DFT results

When a shorted parallel-plate capacitor made of (0001)-oriented WZ AlN and (101)-oriented, oxygen-terminated IrO₂ electrodes (8 cation planes thick, rutile IrO2 strained to fit the film, single domain, polarized from bottom to top, with one N moved from the film's outermost layer into the electrode at the bottom interface, one per 50 Å², neutral cell) is calculated with r2SCAN+rVV10 (remark: not checked against measurements; an electrode reconstructed; the vacancy moved or changed its form; the defect is spread over several sites), the E(N moved into electrode) − E(N on its original site) is -1.05 eV, the defect-induced change in total Bader electron population of the bottom electrode's host atoms is 0.25, the electron donation from the defect to the top electrode (TE) atoms by Bader partitioning is -0.03, the Bader charge of the moved N is -0.71 e and the depth of the moved N past the electrode's first metal plane is 1.76 Å. When a shorted capacitor of wurtzite AlN (0001) between IrAl(110) electrodes (8 cation planes thick, CsCl-type IrAl strained to fit the film, abrupt single-domain model, polarized from bottom to top, with one N moved from the film's outermost layer into the electrode at the top interface, one per 83 Å², neutral cell) is calculated with r2SCAN+rVV10 (remark: not checked against measurements; the electrode is strained by up to 5.8%), the E(N moved into electrode) − E(N on its original site) is 4.54 eV, the defect-induced change in total Bader electron population of the bottom electrode's host atoms is -0.22, the electron donation from the defect to the top electrode (TE) atoms by Bader partitioning is -0.57, the Bader charge of the moved N is -1.88 e and the depth of the moved N past the electrode's first metal plane is 1.81 Å.